With RPBE ΔSCF on r2SCAN+rVV10 geometries, we obtain for a surface Cu atom (bonded to 9 Cu, and to 2 C of the adsorbate; 0.1 Å above the adsorbate-free surface's top heavy atom) beside the adsorbed product of the step RuCp2 → Ru(C5H5)* + C5H5* on bare Cu(111) (coverage 1.14 per nm²) (remark: its lab check passed, but had no case like this; the product may have lower forms) a BE(Cu 2p3/2) relative to the Fermi edge with single-line experimental calibration of 932.72 eV and a Cu 2p3/2 chemical shift referenced to the substrate's own Cu 2p3/2 line of -0.09 eV.